Simulation summary

At the r2SCAN level, Y$_2$RhIr$_4$B$_4$ in Fmmm, No. 69 shows a bare plasma frequency ω$_{pl}$ of 3.05 eV, an RMS Fermi velocity of 4.02 ×10⁵ m/s, a ρλ of 23.0 ×10⁻¹⁶ Ω m², a minimum plasma frequency of 2.41 eV, a largest principal value of ω$_p$ of 3.80 eV and a ρλ along the most favorable axis of 16.0 ×10⁻¹⁶ Ω m².
At the r2SCAN level, Pt2 Rh1 Sc1 in P4/mmm shows a bulk elastic modulus of 216 GPa.
At the r²SCAN+rVV10 level, BiSbO$_3$ in Pnnm, No. 58 shows an electron effective mass m$_e$* along the c direction of 0.51 m_0, an electron effective mass along the a axis of 0.69 m_0 and an electron mass parallel to the b-axis of 0.99 m_0.
According to r2SCAN, ScMgZnAl in Pmmm, No. 47 has an absolute value of the nuclear quadrupole coupling constant of magnesium of 6.34 MHz, a Mg NQR frequency ν$_{NQR}$ (highest line) of 1.90 MHz, a V$_{zz}$ at the Zn nucleus of 2.26 ×10²¹ V/m², an asymmetry parameter of the electric field gradient at Zn of 0.79, an absolute value of the nuclear quadrupole coupling constant of zinc of 6.67 MHz and a Zn NQR frequency ν$_{NQR}$ (highest line) of 1.83 MHz.
According to r2SCAN, LaNi4Si in Cmmm has a single-crystal elastic constant C11 of 218 GPa, a single-crystal elastic constant C12 of 92.9 GPa, a single-crystal elastic constant C13 of 112 GPa, a single-crystal elastic constant C22 of 216 GPa, a single-crystal elastic constant C23 of 120 GPa and a single-crystal elastic constant C33 of 267 GPa.
According to HSE06, Rb3SBr in Pnma has a calculated minimum vertical gap between the valence and conduction bands of 2.69 eV and a calculated band gap including spin-orbit coupling of 2.69 eV.
At the r2SCAN level, Y$_2$Pd$_4$Zn$_3$ in Cmce, No. 64 shows a density of states at the Fermi level of 0.38 per eV per atom.
According to r2SCAN, SrAu$_3$Sn$_3$ in Pmmn, No. 59 has a spectral extent of optical hyperbolicity of 0.00 eV and a mean imaginary dielectric constant ε₂ due to interband transitions at wavelengths of 800 to 2500 nm of 50.
According to r²SCAN+rVV10, Rb$_3$Ce$_2$PaSe$_6$ in C2/m, No. 12 has a density of states at the Fermi level of 0.54 per eV per atom.
At the r²SCAN+rVV10 level, SbS24I3 in R3m shows a bulk elastic modulus of 11 GPa.
At the r²SCAN+SOC level, FrTe2O6 in R-3m shows a valence-band spin splitting of 0.00 meV, a VB spin-splitting coefficient α of 0.00 eV Å, a conduction-band spin splitting Δ$_c$ of 0.00 meV and a spin-splitting parameter α of the conduction band of 0.00 eV Å.
At the r2SCAN level, Ca$_4$Pt$_2$Au in R-3m, No. 166 shows a single-crystal elastic constant C11 of 87.1 GPa, a single-crystal elastic constant C12 of 43.4 GPa, a single-crystal elastic constant C13 of 40.5 GPa, a single-crystal elastic constant C33 of 81.3 GPa, a single-crystal elastic constant C44 of 30.1 GPa and a single-crystal elastic constant C14 of 4.7 GPa.
At the r2SCAN level, MnIn2Ti2S6 in C2/m shows a J$_s$ of 0.25 T and a spin polarization P at the Fermi energy of -16 %.
According to r2SCAN, NaBeVS$_3$ in Cmcm, No. 63 has a formation energy relative to the convex hull of 58 meV/atom, a cohesive energy E$_c$ of 4.30 eV/atom and a crystallographic density D$_x$ of 2.81 g cm⁻³.
At the r2SCAN level, HfTaV$_4$ in F-43m, No. 216 shows an unscreened Drude plasma frequency ħω_p of 3.16 eV, a lowest plasmon energy ħω_pl of 19.93 eV, an absorptance averaged over the solar spectrum in the opaque limit of 37 %, a visible light transmittance of a 10 nm film of 10 % and a mean imaginary dielectric constant ε₂ due to interband transitions at wavelengths of 800 to 2500 nm of 43.
At the r2SCAN level, BiCuO(AsO$_4$) in P-1, No. 2 shows an electron effective mass m* of 8.10 m_0.